First-principles data

Crystal; Symmetry; Case; Theory; Remark; Result; experimental value
schafarzikite-type NiSb2O4; -; -; r2SCANh; "not the ground state; doubtful: the step to a band edge, which was taken from another method's bands, may not hold here"; computed band gap 2.53 eV; -
W4S3Se5; P3m1; -2% biaxial strain in the (0001) plane; LDA; -; electron effective mass 0.43 electron masses; -
SiGe; Ama2; +2% uniaxial strain along [010]; HSE06@PBE; -; computed smallest direct gap 1.012 eV; -
Mn3AuZn2; P-3m1; -; SevenNet-l3i5 (machine-learned potential); -; bulk modulus 110 GPa; -
trilayer nickelate La4Ni3O8; -; (100) in-plane biaxial strain of +1%; PBE; doubtful; "density of states within about 0.4 eV of the Fermi level 0.241 states/eV per atom; spin polarisation near the Fermi level -36.88 %; largest spin moment on one atom 0.618 μB"; -
fcc Ti; -; (110) in-plane biaxial strain of -1.5%; PET-OMat-S (machine-learned potential); -; "energy relative to the unstrained cell 3.806 meV/atom; mean in-plane stress, positive in tension -2.601 GPa"; -
PrAlSn; I41md; (001) in-plane biaxial strain of +3%; SevenNet-0 (machine-learned potential); -; "energy relative to the unstrained cell 8.485 meV/atom; mean in-plane stress, positive in tension 1.735 GPa"; -
In3Al4P3As4; R3m; under 4.5 GPa pressure; PBEsol; -; hole mass (harmonic mean over directions) 0.261 m_e; -
ZrMoN2; P-6m2; -1% uniaxial strain along [1-100]; PBE; -; "lattice constant a 2.984 Å; lattice constant c 5.673 Å; density 8.120 g/cm³; mean distance to the nearest neighbour 2.189 Å; shortest distance from N to its first shell of neighbours 2.147 Å; longest distance from N to its first shell of neighbours 2.572 Å"; -
2H-GaSb; -; -; r2SCAN; -; "elastic constant C33 123.6 GPa; elastic constant C44 27.88 GPa; Poisson's ratio (Hill average) 0.244; Vickers hardness (empirical estimate) 5.028 GPa; longitudinal speed of sound in a polycrystal 4.222 km/s; transverse speed of sound in a polycrystal 2.457 km/s"; "GaSb (F-43m): longitudinal speed of sound = 4.3 km/s, transverse speed of sound = 2.52 km/s; GaSb (sphalerite, F-43m): Poisson's ratio = 0.3, Knoop hardness = 4.48 GPa (varies by 0.27 GPa with indenter orientation)"
Fe2RuNi2; I4mm; -; PBEsol; doubtful; formation energy 0.05 eV per atom; -
Ca3CTe; Pm-3m; ε_[001] = -2.25%, uniaxial; PET-MAD-S 1.6 (machine-learned potential); -; volume 24.5 Å³ per atom; -